Calculated properties

crystal & space group & system & theory & remark & result & experiment \\
\hline
MoO2 & Fm-3m & - & LDA & - & magnetic moment 0.64 μB/atom & - \\
SrCuFeB2 & I-4m2 & - & SevenNet-l3i5 (machine-learned potential) & - & elastic constant C44 30.79 GPa; Poisson's ratio (Hill average) 0.298; longitudinal speed of sound in a polycrystal 5.255 km/s; transverse speed of sound in a polycrystal 2.820 km/s; elastic Debye temperature 384.1 K & - \\
ScAg5 & P-62m & - & LDA & - & volume 16.6 Å³/atom & - \\
Sc2SiGeSe6 & R3 & -1.5% biaxial strain in the (0001) plane & HSE06+D3(BJ) & - & volume 22.7 Å³/atom & - \\
HfTa3Ga2N2 & P3m1 & - & optPBE-vdW & doubtful: it includes the strain energy of another functional's geometry & formation energy -0.74 eV/atom & - \\
Li2MgHgF6 & R3 & uniaxial strain ε = +1% along [0001] & MACE-MPA-0 (machine-learned potential) & - & volume 12.0 Å³/atom & - \\
BaSrRu4P4 & Cmmm & - & PBEsol & - & volume 18.6 Å³/atom & - \\
zeta′-Au5Sn & - & uniaxial strain ε = +0.75% along [0001] & WC & - & computed band gap 0.00 eV & unstrained Au5Sn (R32): band gap 0 eV (a metal, no gap) \\
Ti2MnB2 & Cmmm & - & TM & doubtful: it includes the strain energy of another functional's geometry & formation energy -0.80 eV/atom & - \\
ScGaAlN3 & P3m1 & - & HSE06 & - & computed smallest direct gap 3.266 eV & - \\
AlN & Fm-3m & under biaxial strain of -1.5% in the (111) plane, other dimensions fixed & vdW-DF-C09 & - & energy relative to the unstrained cell 8.581 meV/atom; mean in-plane stress, positive in tension -11.45 GPa & - \\
CaAl2P2 & R-3m & - & r2SCAN & - & formation energy -0.88 eV/atom & - \\
Rh4NiIrAl6 & I4/mmm & - & r2SCAN-L & - & density of states within about 0.4 eV of the Fermi level 0.400 states/eV per atom & - \\
Tl4SSe & C2/m & - & rVV10 & - & elastic Debye temperature 115.7 K & - \\
RbKSeS & P3m1 & lattice fixed to that of CsKSeS & PBE0 & - & computed band gap 2.70 eV & - \\
CuAuZnGeS4 & I-4 & - & r2SCAN & - & electron effective mass 0.13 m_e & - \\
Al2NiSi & P63/mmc & - & PBEsol+DMFT & - & largest lasting moment of a d shell in the paramagnet 0.043 μB; largest instantaneous moment of a d shell 0.989 μB; mass enhancement of the quasiparticles 1.067 & - \\
Sr2ZrSnO6 & Pm & - & HSE06 & doubtful & hole mass (harmonic mean over directions) 5.006 m_e & - \\
ordered Ga0.2Al0.8N & I4/m & uniaxial strain ε = +1.5% along [001] & HSE06 & - & computed smallest direct gap 5.164 eV & - \\
NaAlH2 & Cmcm & - & WC & - & formation energy -0.14 eV/atom & - \\
LaAuGa6 & P4/mmm & - & HSE03 & - & volume 20.0 Å³/atom & - \\
Ga2AlAs3 & I-4m2 & at 1 GPa & PBEsol & without LO-TO splitting & highest zone-center phonon 378 cm-1 & - \\
Sc3Zr & Pm-3m & - & SOGGA & - & density of states within about 0.2 eV of the Fermi level 1.500 states/eV per atom & - \\
CsPbGaCl6 & P312 & - & PBEsol & - & lowest optical phonon at the zone centre (negative if imaginary) -29.00 cm⁻¹; mean electronic relative permittivity 2.971; long-wavelength refractive index (mean over directions) 1.724; birefringence (extraordinary less ordinary index) -0.184 & - \\